crystal & symmetry & functional & remark & total Fermi surface area, summed over both spins [Å⁻²] & vF (Fermi-surface average) [×10⁵ m/s] & electronic density of states at the Fermi energy, N(EF) [states/(eV atom)] \\
\hline
hexagonal Be2Re & P6_3/mmc, hexagonal & HSE06 hybrid DFT & not checked against measurements & 32.3 & 7.32 & 0.295 \\